4H-SiC [P63mc], Al on Si's site next to B on Si's site, 4H polytype, charge -1, spin 1/2, on the hexagonal site of Si and the quasi-cubic site of Si, about Cs symmetry, nucleus: C with 3 Si at 1.86 Å, with the most spin
functional: r2SCAN on HSE06 geometries
remark: in a test radical the isotropic part was over 25% off the all-electron value
isotropic ¹³C hyperfine coupling constant: 131 MHz
¹³C anisotropic hyperfine parameter b (A∥ = a + 2b): 55.6 MHz